{"formula": "gaseous SeMe(iPr)⁺", "case": "doublet, cation of: isopropyl(methyl)selenium", "xc": "ωB97X-D3(BJ)", "zero-point vibrational energy [eV]": 3.581}
{"formula": "α-Al2O3", "case": "O_i-C_Al, charge +2, spin 1/2, about C1 symmetry, nucleus: O with 1 O at 1.40 Å and 3 Al at 1.93 to 2.09 Å, 3.22 Å from the atom with the most spin", "xc": "DD-PBE0 on HSE06 geometries", "isotropic hyperfine parameter a for ¹⁷O [MHz]": -3.69, "¹⁷O dipolar hyperfine coupling T (A∥ = a_iso + 2T) [MHz]": -6.63, "C_Q(¹⁷O) [MHz]": -18.5, "spin-up minus spin-down electron count in the atom's Voronoi cell [electrons]": 0.025}
{"formula": "Al7BN8", "sg": "Cm", "case": "P on B's site, an ordered alloy", "xc": "hybrid DFT (HSE06)", "remark": "this charge state isn't settled", "nearest-neighbor P-N distance (charge state -4) [Å]": 1.86, "off-centre displacement of the P atom at charge -4 [Å]": 0.68}
{"formula": "aqueous Si–N bond cleavage in Si(NH2)F2-N(SiH3)2 (Si3N4 cluster model) by H2O with the assistance of H3PO4", "case": "1 M etchant, 3 more waters treated explicitly, associative channel", "xc": "ωB97M-V/SMD//B3LYP-D4", "remark": "this method missed its lab check; probably overstates the barrier, as another protonated group would leave first; ωB97M-V's Si-N barriers are far below those from measured etch rates", "gas-phase electronic energy term in the Gibbs free energy barrier ΔG‡ at 25 °C [kJ mol⁻¹]": 132.7, "continuum solvation correction ΔΔG_solv to the free-energy barrier at 25 °C [kJ mol⁻¹]": -51.4, "ZPE part of the Gibbs barrier (25 °C) [kJ mol⁻¹]": -13.6, "thermal enthalpy component of the free energy barrier at 25 °C [kJ mol⁻¹]": 0.9, "activation entropy term −TΔS‡ at 25 °C [kJ mol⁻¹]": -3.7}
{"formula": "amorphous In-Ga-Zn-O (In:Ga:Zn = 10:1:1)", "case": "O atom (bonded to 4 In; 2.93 Å from the defect) at interstitial H (charge -1; as a hydroxyl; nearest metals Zn at 2.3 Å, Ga at 2.4 Å, In at 2.6 Å, In at 2.6 Å and In at 2.9 Å)", "xc": "HSE06 on r²SCAN geometries", "remark": "such values missed their lab check; a learned potential made the glass; it may ionize in a larger cell; metals trap two of the electrons, and in HSE06 such forms are almost never as stable as charge +1; includes a lasting rearrangement of the glass", "¹⁷O quadrupole coupling C_Q (eQV_zz/h) [MHz]": -1.80}
{"formula": "aqueous cleavage of the Si-Si bond of SiH(OH)-SiH2 in the ring SiH(OH)(SiH2)3 (a cluster model of amorphous silicon) by HF2⁻", "case": "1 M etchant, 3 more waters treated explicitly, associative channel", "xc": "r²SCAN-D4/SMD//B3LYP-D4", "remark": "this method missed its lab check", "ΔG‡ at 25 °C (maximum rise in G from the reactants or any prior minimum) [kJ mol⁻¹]": 39.7, "log10(k_Eyring/s⁻¹) per bond at 25 °C with 1 mol/L etchant": 5.8}
{"formula": "amorphous In-Ga-Zn-O (In:Ga:Zn = 5:1:6)", "case": "O atom (bonded to 3 In and 1 Zn; 3.88 Å from the defect) at interstitial H (charge -1; as H on metal; nearest metals In at 1.9 Å, Zn at 1.9 Å, Zn at 2.4 Å, In at 2.5 Å and Ga at 3.2 Å)", "xc": "HSE06 on r²SCAN geometries", "remark": "such values missed their lab check; a learned potential made the glass; usually not the lowest form at this charge", "¹⁷O quadrupole coupling C_Q (eQV_zz/h) [MHz]": -1.77}
{"formula": "gaseous SiH2(NH2)", "case": "name: amidodihydridosilicon", "xc": "ωB97M-V//ωB97X-D3(BJ)", "Si 3p character of the vertically ionized orbital [%]": 56, "N 2p character of the vertically ionized orbital [%]": 19, "Si 3s character of the vertically ionized orbital [%]": 13, "H 1s character of the vertically ionized orbital [%]": 8, "root-mean-square (RMS) radius of the orbital from which the electron is removed in vertical ionization [Å]": 1.7}
{"formula": "HfZrO4", "sg": "Pc", "case": "Au_i defect, alloy with ordered site occupancies, in the most stable geometry found along its diffusion pathway", "xc": "DFT-PBEsol", "remark": "depends on the cell's size; a rival form or path lies close; not checked against measurements", "lowest of the three principal elastic dipole components, charge +3, Fermi level pinned to the VBM (positive = lattice dilation) [eV]": 21.4, "intermediate principal double-force moment of the defect (elastic dipole, positive = expansive), charge +3, Fermi level at the top of the valence band [eV]": 24.0, "maximum eigenvalue of the elastic dipole tensor P_ij for q = +3 and E_F = E_VBM (positive = expansive) [eV]": 43.9}
{"formula": "LuCd2", "sg": "P6/mmm", "case": "relaxed using the r2SCAN functional", "xc": "hybrid DFT (HSE06)", "remark": "the lattice has imaginary phonons at 295 K in one or more functionals", "ρλ along the a axis at constant λ [×10⁻¹⁶ Ω m²]": 13.1, "resistivity–mean free path product for transport along c, constant-λ approximation [×10⁻¹⁶ Ω m²]": 7.72, "resistivity scaling figure of merit ρλ (constant-λ approximation, from orientation-averaged σ) [×10⁻¹⁶ Ω m²]": 10.6}
{"formula": "antipolar orthorhombic (Pbca) ZrO2 with Y on 6.25% of the cation sites and compensating vacancies on 1.56% of the O sites, with the dopants filling adjacent cation planes in turn, normal to the polar phase's b axis", "case": "stress-free, Zr30Y2O63 cell", "xc": "r²SCAN+rVV10", "crystal volume per cation-sublattice site [Å3]": 34.01}
{"formula": "Cu2O(100) with 5.6×10¹⁴ cm⁻² bridging OH (copper native oxide model)", "case": "reaction O-H* + MoCl5 → O-MoCl4* + HCl at a full inhibitor layer of aniline (bound by aniline + OH* → C6H6N* + H2O; 4.2 per nm²), 1.43 nm² supercell", "xc": "optB88-vdW//r²SCAN+rVV10", "remark": "not checked against measurements; the adsorbed precursor is ionized, so this holds only at about one per cell", "ΔE‡ (from the adsorbed state) [eV]": 2.38}
{"formula": "the gas-phase dissociative ionization e⁻ + C(OH) → C + OH⁺ + 2 e⁻", "xc": "ωB97M-V//ωB97X-D3(BJ)", "remark": "not checked against measurements", "0 K thermochemical threshold energy [eV]": 18.56}
{"formula": "decomposition of chemisorbed or physisorbed AlH(CH3) to surface-bound Al(CH3) and H on Al/Ni-terminated NiAl(110)", "xc": "rev-vdW-DF2", "remark": "this method puts whole depositions too far uphill", "reaction energy E_rxn, non-interacting separate adsorbates [eV]": -0.13}
{"formula": "180° domain wall on (010) in ferroelectric orthorhombic Pca2_1 ZrO2 with Sr substituted for Zr at the wall", "case": "defect at (0, 0, 0) of the nonpolar prototype cell, charge state -2, one per 54 Å² of a Pbca-type wall that reverses the tetragonal pattern, keeps polar-layer registry and moves with O crossing the cation plane", "xc": "r²SCAN+rVV10", "remark": "not checked against measurements; uncorrected for its images' field, which can attract the wall", "E_a for the wall step through the defect, easier direction [eV]": 0.647, "domain-wall step barrier through the defect, harder direction [eV]": 0.730, "overall energy barrier for the domain wall to pass the defect, easier direction [eV]": 0.763, "overall barrier to wall passage through the defect, higher-barrier direction [eV]": 0.856}
{"formula": "Si(100)-(2×1), with one OH and one H on each dimer, and every OH on the same side of the row", "case": "O atom (in Cl2MoO2; bonded to Mo, and to Si of the surface) of reacted MoO2Cl2 (inserted into a surface Si-Si bond), coverage 0.85 per nm²", "xc": "PBEsol ΔSCF on r²SCAN+rVV10 geometries", "remark": "not checked against measurements; other products may be lower; less sure, as electrons probably drifted into a level that the hole pulls down", "E_B(O 1s) − E_B(O 1s, O bonded to Mo in MoO2Cl2 gas) [eV]": -2.82}